Simulation summary

RuCoPd2Si8 (R-3m) / r2SCAN / theoretical band-gap energy 0.0 eV
tetragonal Ga₂AlBi₃(100) slab (I4̄m2), 9.0 Å film / PBEsol / surface energy per unit area 0.4 J/m2
monoclinic Y₅Ru₂(001) slab (C2/c), 3.6 Å film / PBE / DOS within ~0.2 eV of EF 0.793 states/eV per atom
HfSSe (P2/m) / PBEsol / theoretical Eg^dir 0.568 eV
BiSbCr2O6 (R3) / PBE / largest single-site spin moment (m_max) 2.847 Bohr magnetons
CoFe, (110) film, about 10 Å thick, with Pt for the outermost Fe / PBE / net magnetic moment μ 1.7 μB per atom
GeSi5P4N4 (Pm) / RPBE / DOS within ~0.4 eV of EF 0.076 states/eV per atom
β-trisilicon tetranitride(0001) slab, 7.3 Å film / HSE06@PBE / electron affinity χ 3.3 eV; vs observed: Si3N4 (amorphous): electron affinity = 2.1 eV
trigonal In₆SbAs₂P₃(101̄0) slab (P31m), 19.5 Å film / PBE / electron affinity χ 4.4 eV
orthorhombic In₃GaP₂As₂ (Fmm2) / SevenNet-0 (machine-learned potential) / highest Gamma-point phonon wavenumber of the calculated cell 307.4 cm^-1 / E_mix (ref. In₂PAs and Ga₂PAs, both P4̄m2) 8.444 meV atom⁻¹
face-centered tetragonal indium metal(100) slab, 10.1 Å film / LDA (remark: doubtful: it includes the strain energy of another functional's geometry) / surface energy per unit area 0.5 J/m2; vs observed: In (I4/mmm): mean surface energy = 0.674 J/m² (high temperature, near melting point)
orthorhombic SiO₂ (silicon(IV) oxide) (Pna2₁), Cuᵢ⁰, 24-atom cell, Si-rich / r2SCAN (remark: doubtful: it includes the strain energy of another functional's geometry) / formation energy 3.9 eV
tetragonal BaPbSr₂Ti₄O₁₂ (P4/mmm) / r2SCAN / volume 12 Å³ per atom
Fe4Pt5Ni7 (Cmm2), Ir substituting for Pt (site 4 of 4), 20% Ir / r2SCAN+rVV10 / DOS within ~0.4 eV of EF 0.578 states/eV per atom / spin polarisation near the Fermi level -43.63 % / largest single-site spin moment (m_max) 3.362 Bohr magnetons
monoclinic InSn(010) slab (C2/m), 11.3 Å film / PBE / average nearest-neighbor distance ⟨dNN⟩ 3.086 Å / distance between the top and bottom atomic planes of the slab 8.586 Å / separation of the closest pair of atoms 3.060 Å
tetragonal RuRhAl₂ (P4/mmm), V_Ru⁰, 32-atom cell, from the pure elements / revTPSS (remark: doubtful: it includes the strain energy of another functional's geometry) / formation energy 2.1 eV